Q: What does PET-OMat-S (machine-learned potential) give for the neutral v_Al defect in aluminum antimonide (AlSb) (space group P3m1, no. 156) ((0001) biaxial strain ε = +1%, 36-atom cell, Al-rich limit)?
A: The E_f is 2.6 eV.